Computed values

1. reaction Al(CH3CH(CH2)CH3)2(Me-amd)* → Al(CH3CH(CH2)CH3)2* + Me-amd* on Al-terminated θ-CuAl2(001), Me-amd: N,N'-dimethylacetamidinate: harmonic transition-state theory on rev-vdW-DF2 (remark: this method missed its lab check on barriers; the path may rise further; only an estimate, as no saddle converged) log10 of the reaction probability per gas-surface collision at 300 °C -0.6
2. MoO$_2$I$_2$(ads) → MoO$_2$I(ads) + I(ads) on Mo(110) at a CO precoverage of 10.7 nm⁻², A = 1.12 nm²: harmonic transition-state theory on optB88-vdW//rev-vdW-DF2 (remark: the same calculation in rev-vdW-DF2 missed its lab check on clean surfaces' barriers; the barrier may be too high, as the path starts above the reactants' lowest state; the saddle has no imaginary mode on a rigid slab; the layer rearranges into a higher form than its reference, and a lower one may exist; may be too fast, as any rise to the separated fragments isn't counted) decadic logarithm of the reactive sticking coefficient at 300 °C in the absence of blocking by the layer -6.5
3. reaction Ru(cymene)(chd)* → Ru(cymene)* + chd* on Ru(0001) precovered with 5.0 O per nm², 1.59 nm² cell, chd: 1,3-cyclohexadiene, cymene: p-cymene: harmonic transition-state theory on rev-vdW-DF2 (remark: this method missed its lab check on clean surfaces' barriers; the barrier may be too high, as the path starts above the reactants' lowest state; the path may rise further; any barrier to entering the layer is left out; only an estimate, as no saddle converged; may be too fast, as any rise to the separated fragments isn't counted) decadic logarithm of the reactive sticking coefficient at 300 °C in the absence of blocking by the layer -3.8
4. reaction Ru(dmbd)(CO)3* → Ru(dmbd)(CO)2* + CO* on Al-terminated RuAl(100) precovered with 14.9 Al per nm², 1.61 nm² cell, dmbd: 2,3-dimethylbutadiene: harmonic transition-state theory on optB88-vdW//rev-vdW-DF2 (remark: the same calculation in rev-vdW-DF2 missed its lab check on clean surfaces' barriers; the saddle has no imaginary mode on a rigid slab; the surface itself rearranges; the layer is metastable; the saddle is mainly another motion than the bond's breaking; may be too fast, as any rise to the separated fragments isn't counted) log10 of the reaction probability per gas-surface collision at 300 °C 0.0
5. the reaction RhCl(CO)2* → Rh(CO)2* + Cl* on Si-terminated MnP-type RhSi(011) (axes b < a < c) precovered with 12.6 H per nm², 1.58 nm² cell: harmonic transition-state theory on rev-vdW-DF2 (remark: this method missed its lab check on clean surfaces' barriers; the layer rearranges into a higher form than its reference, and a lower one may exist; may be too fast, as any rise to the separated fragments isn't counted) decadic logarithm of the reactive sticking coefficient at 300 °C in the absence of blocking by the layer 0.0
6. the reaction Rh(acac)(cod)* → Rh(acac)* + cod* on Rh(111) precovered with 23.5 B per nm², 1.57 nm² cell, acac: acetylacetonate, cod: 1,5-cyclooctadiene: harmonic transition-state theory on r2SCAN+rVV10//rev-vdW-DF2 (remark: the same calculation in rev-vdW-DF2 missed its lab check on clean surfaces' barriers; the layer has a lower arrangement that the search missed; the barrier may be far too high, as the path may not begin at the reactant's lowest pose; the surface itself rearranges; the layer rearranges into a higher form than its reference, and a lower one may exist; the search may have missed a lower arrangement of the layer; the path may rise further; only an estimate, as no saddle converged; the slab's lower magnetic state isn't used; may be too fast, as any rise to the separated fragments isn't counted) log10 of the reaction probability per gas-surface collision at 300 °C 0.0
7. the reaction Ir(C2H4)2(acac)* → Ir(C2H4)(acac)* + C2H4* on Ir(111) precovered with 5.0 C2H5 per nm², 1.61 nm² cell, acac: acetylacetonate: harmonic transition-state theory on optB88-vdW//rev-vdW-DF2 (remark: the same calculation in rev-vdW-DF2 missed its lab check on clean surfaces' barriers; any barrier to entering the layer is left out; DFT didn't follow the whole path; may be too fast, as any rise to the separated fragments isn't counted) decadic logarithm of the reactive sticking coefficient at 300 °C in the absence of blocking by the layer -12.9
8. the reaction Sc(Me-amd)Cp2* → Sc(CH3NC(CH3)NCH2)Cp2* + H* on Al/Sc-terminated Al3Sc(111) precovered with 10.3 Sc per nm², 2.03 nm² cell, Me-amd: N,N'-dimethylacetamidinate: harmonic transition-state theory on optB88-vdW//rev-vdW-DF2 (remark: the same calculation in rev-vdW-DF2 missed its lab check on clean surfaces' barriers; may be too fast, as any rise to the separated fragments isn't counted; further bonds break past the saddle) log10 of the reaction probability per gas-surface collision at 300 °C 0.0
9. the reaction AlH3(N(CH3)3)* → AlH3* + N(CH3)3* on Al/Ir-terminated IrAl(110) precovered with 2.9 CH2CHCH2 per nm², 1.02 nm² cell: harmonic transition-state theory on RPBE//rev-vdW-DF2 (remark: the barrier may be far too high, as the path may not begin at the reactant's lowest pose; only an estimate, as no saddle converged; may be too fast, as any rise to the separated fragments isn't counted) decadic logarithm of the reactive sticking coefficient at 300 °C in the absence of blocking by the layer 0.0
10. dissociation of adsorbed Si$_2$Cl$_6$ into SiCl$_2$SiCl$_3$* and Cl* on the Co/Si-terminated (100) surface of CoSi at a Cp precoverage of 1.9 nm⁻², A = 1.56 nm²: harmonic transition-state theory on RPBE//rev-vdW-DF2 (remark: may be too fast, as any rise to the separated fragments isn't counted) decadic logarithm of the reactive sticking coefficient at 300 °C in the absence of blocking by the layer -7.0
11. reaction IrCl(CO)3* → Ir(CO)3* + Cl* on Si-terminated IrSi(011) (axes b < a < c) precovered with 7.6 Cl per nm², A = 1.57 nm²: harmonic transition-state theory on RPBE//rev-vdW-DF2 (remark: the barrier may be far too high, as the path may not begin at the reactant's lowest pose; the layer rearranges into a higher form than its reference, and a lower one may exist; may be too fast, as any rise to the separated fragments isn't counted) decadic logarithm of the reactive sticking coefficient at 300 °C in the absence of blocking by the layer -33.2
12. elementary step SiH$_2$Cl$_2$* → SiHCl$_2$* + H* on the Si termination of tetragonal WSi$_2$(112) at 14.5 nm⁻² F precoverage, A = 1.24 nm²: harmonic transition-state theory on RPBE//rev-vdW-DF2 (remark: the layer has a lower arrangement that the search missed; the surface itself rearranges; counts from the reactant's rearranged layer; may include a further rebuilding of the surface) decadic logarithm of the reactive sticking coefficient at 300 °C in the absence of blocking by the layer -23.5
13. reaction TiCpCl3* → Ti(cyclo[CCHCHCHCH])Cl3* + H* on Al-terminated Al3Ti(110) precovered with 2.9 CH3CH(CH2)CH3 per nm², A = 1.4 nm²: harmonic transition-state theory on optB88-vdW//rev-vdW-DF2 (remark: the same calculation in rev-vdW-DF2 missed its lab check on clean surfaces' barriers; the layer rearranges into a higher form than its reference, and a lower one may exist; the search may have missed a lower arrangement of the layer; any barrier to entering the layer is left out; may be too fast, as any rise to the separated fragments isn't counted) decadic logarithm of the reactive sticking coefficient at 300 °C in the absence of blocking by the layer -4.9
14. elementary step MoO$_2$Br$_2$* → MoOBr$_2$* + O* on tetragonal MoSi$_2$(112) (Si termination) with N(CH$_3$)$_2$ pre-adsorbed at 4.0 per nm², A = 1.24 nm²: harmonic transition-state theory on rev-vdW-DF2 (remark: this method missed its lab check on clean surfaces' barriers; the surface itself rearranges; any barrier to entering the layer is left out; may be too fast, as any rise to the separated fragments isn't counted) decadic logarithm of the reactive sticking coefficient at 300 °C in the absence of blocking by the layer 0.0
15. the reaction SiH3CH3* → SiH2CH3* + H* on Si-terminated C54-TiSi2(111) precovered with 8.8 Br per nm², 1.36 nm² cell: harmonic transition-state theory on RPBE//rev-vdW-DF2 (remark: the layer has a lower arrangement that the search missed; the surface itself rearranges; the search may have missed a lower arrangement of the layer; may include a further rebuilding of the surface; the layer is metastable) decadic logarithm of the reactive sticking coefficient at 300 °C in the absence of blocking by the layer -19.7
16. Co(CO)$_3$(NO)(a) → Co(CO)$_2$(NO)(a) + CO(a) on Si-terminated CoSi$_2$(111) with 5.4 adsorbed CH$_3$ per nm², A = 1.12 nm²: harmonic transition-state theory on rev-vdW-DF2 (remark: this method missed its lab check on clean surfaces' barriers; the surface itself rearranges; any barrier to entering the layer is left out; may be too fast, as any rise to the separated fragments isn't counted) decadic logarithm of the reactive sticking coefficient at 300 °C in the absence of blocking by the layer -4.5
17. the reaction SiH3N(CH3)2* → SiH2N(CH3)2* + H* on Si-terminated PtSi(011) (axes b < a < c) precovered with 3.8 CH2CHCH2 per nm², 1.58 nm² cell: harmonic transition-state theory on optB88-vdW//rev-vdW-DF2 (remark: the same calculation in rev-vdW-DF2 missed its lab check on clean surfaces' barriers; any barrier to entering the layer is left out; may be too fast, as any rise to the separated fragments isn't counted) decadic logarithm of the reactive sticking coefficient at 300 °C in the absence of blocking by the layer -5.4
18. surface step Ni(CO)$_4$(ads) → Ni(CO)$_3$(ads) + CO(ads) on Al/Ni-terminated NiAl(110) with a preadsorbed C$_2$H$_5$ coverage of 4.3 nm⁻², A = 0.94 nm²: harmonic transition-state theory on RPBE//rev-vdW-DF2 (remark: the layer rearranges into a higher form than its reference, and a lower one may exist; any barrier to entering the layer is left out; may be too fast, as any rise to the separated fragments isn't counted) decadic logarithm of the reactive sticking coefficient at 300 °C in the absence of blocking by the layer -21.6
19. Cl loss from SiCl$_4$* to give SiCl$_3$* and Cl* on the Si-terminated (10$\bar{1}$2) facet of NbSi$_2$ already carrying 16.3 F adatoms per nm², A = 1.53 nm²: harmonic transition-state theory on RPBE//rev-vdW-DF2 (remark: the layer has a lower arrangement that the search missed; the barrier may be too high, as the path starts above the reactants' lowest state; the surface itself rearranges; counts from the reactant's rearranged layer; the top may be too high, as its layer is in a higher form than the reactant's; may include a further rebuilding of the surface; may be too fast, as any rise to the separated fragments isn't counted) decadic logarithm of the reactive sticking coefficient at 300 °C in the absence of blocking by the layer -45.9